Calculated properties

With HISS, we obtain for a Sn–H defect pair (Sn_Hf–H_i) in monoclinic HfO2 (total magnetic moment 1 μB for q = -2 and 0 μB for q = -3) (remark: one charge is never the lowest (negative U); the pair isn't bound at some charges; the host also self-traps holes; such values missed their lab check) a vertical emission energy for radiative capture of a hole by the defect in charge state -3 of 3.70 eV and an E_abs for hole photoemission to the valence band from q = -2 (vertical) of 6.37 eV.
With rev-vdW-DF2, we obtain for CH2C adsorbed on the Al-terminated NiAl(100) surface (remark: this method missed its lab check) a ΔE_f [CH4(g)/H2(g) reference] of 1.94 eV.